Task: estimate the r²SCAN result for scandium platinum germanide (Sc₃Pt₄Ge₄) (Immm).
Answer: mass density 10.61 g/cc, signed distance to the hull of all other phases (positive above) 57 meV atom⁻¹, crystal binding energy relative to isolated atoms 5.54 eV/atom and total density of states (TDOS) at E_F 0.34 per eV per atom

Q: What does HSEsol give for lithium barium indium antimonide (LiBaInSb₂) (I4̄m2)?
A: The calculated band gap E_g is 0.3 eV.

Q: What does r²SCAN give for cesium rubidium yttrium fluoride (Cs₂RbYF₆) (Fm3̄m)?
A: The bulk modulus B_0 is 32 GPa.

Task: estimate the HSEsol result for potassium gold sulfide (KAuS₂) (Pmmm).
Answer: calculated smallest valence-to-conduction band separation at the same k-point 1.92 eV, mass density 4.86 g/cc and signed distance to the hull of all other phases (positive above) 26 meV atom⁻¹